Computed values

Q: What does ωB97X-D3(BJ) give for gaseous PbMe4⁺ (doublet, cation of: tetramethyllead)?
A: The min. Pb-C distance (centre to ligand) is 2.175 Å, the maximum centre-to-ligand Pb–C distance is 2.659 Å, the minimum C-Pb-C angle is 94 ° and the largest angle subtended at Pb by two C atoms is 120 °.

Task: estimate the PBE0-D3(BJ) result for gaseous [PbMe2]2.
Answer: shortest Pb-C distance, centre to ligand 2.254 Å, r_max(Pb–C), central atom to ligand 2.667 Å, q_IAO of the central Pb 0.42 e, QTAIM atomic charge q(Pb) at the central atom 0.68 e and d(M···M), M = central atom 2.911 Å